Simulation summary

r2SCAN+rVV10//rev-vdW-DF2 gives Al(N(CH3)2)3 adsorbed on Al-terminated RuAl(100) precovered with 2.5 (Cp) per nm² (lateral cell area: 1.61 nm²) (remark: the same calculation in rev-vdW-DF2 missed its lab check on clean surfaces) an adsorption energy (negative if bound) of -1.02 eV and a change in adsorption energy from the clean surface (positive if weaker) of 2.10 eV. HSE06 predicts that Y-site Rh in YAG (yttrium aluminum garnet) [Ia-3d, no. 230] has a zero phonon line (electron capture at charge 0) of 3.44 eV, a relaxation energy (electron capture at charge 0) of 1.50 eV, a mean phonon energy (electron capture at charge 0) of 68 meV, a lower bound on the Huang Rhys factor (electron capture at charge 0) of 22.2, a classical barrier to nonradiative capture (electron capture at charge 0) of 0.63 eV and an emission peak if radiative (electron capture at charge 0) of 1.95 eV. r2SCAN-D4//ωB97X-D3(BJ) predicts that the gas-phase dissociative ionization e⁻ + YCl2(NHtBu) → YCl2 + NHtBu⁺ (rearranged) + 2 e⁻ (remark: not checked against measurements) has a thermochemical threshold energy at 0 K of 8.98 eV. HSE06 predicts that oxygen interstitial near the interface between monoclinic HfO$_2$(001) and amorphous SiO$_2$ (0.3 Å into the monoclinic HfO2 from interface 2, bonded to 2 Si at charge +2, bonded to 2 Si at charge -2) (remark: one site in one model; the defect moves or rebonds away from this site; this method missed its lab check) has a transition level above valence band of monoclinic HfO2 (0/-2) of 2.47 eV, a transition level below conduction band of monoclinic HfO2 (0/-2) of 3.21 eV, a transition level above valence band of amorphous SiO2 (0/-2) of 3.08 eV and a transition level below conduction band of amorphous SiO2 (0/-2) of 4.39 eV.